Simulation summary

We ran HSE06 on r2SCAN geometries on a Zn atom (neighbours O at 1.98, 2.05, 2.08 and 2.09 Å; H at 1.75 Å; nearest metal Ga at 3.03 Å; 1.75 Å from the defect) at interstitial H (charge -1; as H on metal; nearest metals Zn at 1.8 Å, In at 1.9 Å, Ga at 2.6 Å, Zn at 2.7 Å and Ga at 3.4 Å) in low-density a-InGaZnO4 (ρ = 5.53 g/cm³) (remark: such values missed their lab check; a learned potential made the glass; usually not the lowest form at this charge) and found that its ⁶⁷Zn quadrupolar coupling constant C_Q is 19.4 MHz and its electric-field-gradient (EFG) asymmetry η is 0.43.

We ran HSE06 on r2SCAN geometries on a Zn atom (bonded to 4 O; 3.49 Å from the defect) at interstitial H (charge -1; as a hydroxyl; nearest metals In at 2.4 Å, Zn at 2.5 Å, Zn at 2.6 Å, Zn at 2.8 Å and Zn at 2.9 Å) in amorphous indium-zinc oxide (1:3 In:Zn) (remark: such values missed their lab check; a learned potential made the glass; it may ionize in a larger cell; metals trap two of the electrons, and in HSE06 such forms are almost never as stable as charge +1; includes a lasting rearrangement of the glass) and found that its ⁶⁷Zn quadrupolar coupling constant C_Q is 18.9 MHz.

When a Zn atom (bonded to 4 O; to 5 O without the defect; 2.88 Å from the defect) at interstitial H (charge -1; as H on metal; nearest metals Zn at 1.6 Å, Zn at 1.7 Å, Ga at 2.3 Å, Zn at 2.9 Å and Zn at 3.0 Å) in amorphous In-Ga-Zn oxide (In:Ga:Zn = 1:3:6) is calculated with DFT (r2SCAN) (remark: such values missed their lab check; a learned potential made the glass; usually not the lowest form at this charge), the ⁶⁷Zn quadrupolar coupling constant C_Q is 13.3 MHz and the electric-field-gradient (EFG) asymmetry η is 0.78.